Calculated properties

1. GeSi8 (#4): r2SCAN+rVV10 density 2.67 g/cm³, energy above competing phases 46 meV/atom, cohesive energy 4.69 eV/atom
2. Cd4Te2SeS (#6): r2SCAN+rVV10 density 5.55 g/cm³, energy above competing phases 36 meV/atom, cohesive energy 2.61 eV/atom
3. Ba24AuZr5O36 (P-1): r2SCAN0 density 6.29 g/cm³, energy above competing phases 68 meV/atom
4. Si3P4 (#121): LAK density 2.52 g/cm³, energy above competing phases 29 meV/atom
5. Si33C31 (P-43m): DFT-r2SCAN density 3.18 g/cm³, energy above competing phases 57 meV/atom, cohesive energy 6.33 eV/atom
6. Y6Ta5C11 (#166): DFT-r2SCAN density 8.84 g/cm³, energy above competing phases 48 meV/atom, cohesive energy 7.31 eV/atom, states at Fermi level 0.18 per eV per atom
7. CuCd2MnS4 (#121): DFT-r2SCAN density 4.45 g/cm³, energy above competing phases 56 meV/atom, cohesive energy 3.34 eV/atom, states at Fermi level 0.46 per eV per atom
8. LiZrPd (#129): DFT-r2SCAN density 6.46 g/cm³, energy above competing phases -13 meV/atom, cohesive energy 4.25 eV/atom, states at Fermi level 0.39 per eV per atom
9. Ge3Se4Br4 (P-42m): r2SCAN+rVV10 density 3.77 g/cm³, energy above competing phases 49 meV/atom, cohesive energy 3.05 eV/atom
10. CaThSi2 (C2/c): DFT-r2SCAN density 5.68 g/cm³, energy above competing phases 58 meV/atom, cohesive energy 4.95 eV/atom, states at Fermi level 0.48 per eV per atom
11. HfTiNbC3 (#44): DFT-r2SCAN density 8.70 g/cm³, energy above competing phases 25 meV/atom, cohesive energy 7.62 eV/atom, states at Fermi level 0.28 per eV per atom
12. CaY7Ag2GeSi6As3 (#160): DFT-r2SCAN density 5.03 g/cm³, energy above competing phases 35 meV/atom, cohesive energy 4.85 eV/atom, states at Fermi level 0.32 per eV per atom